First-principles data

[HSE06 on r2SCAN+rVV10 geometries] a free-standing (110) film of 6 cation layers cut from tetragonal (P42/nmc) Hf0.5Zr0.5O2, indexed on a 3.6 × 3.6 × 5.2 Å cell, Hf and Zr in alternate planes, with 2 H2O taken up on each face per 26 Å² cell (remark: not checked against measurements): energy of the parent bulk crystal relative to the bulk monoclinic (P21/c) phase = 124.8 meV per cation
[r2SCAN+rVV10] freestanding (111)-oriented cubic Fm-3m ZrO2 thin film with a thickness of 5 cation layers, after adsorption of 4 H2O per 45 Å² on each of the two surfaces (remark: not checked against measurements): energy of the parent bulk crystal relative to the bulk monoclinic (P21/c) phase = 138.1 meV per cation
[HSE06 on r2SCAN+rVV10 geometries] a free-standing (001) film of 6 cation layers cut from polar orthorhombic (Pca21) HfO2, polar axis c, with 2 HF taken up on each face per 26 Å² cell, faces named by its polarization as cut (remark: not checked against measurements): energy of the parent bulk crystal relative to the bulk monoclinic (P21/c) phase = 72.4 meV per cation